MoAs (I41md), -0.5% biaxial strain in the (001) plane | GGA-PBEsol | average volume per atom 15.8 Å^3/atom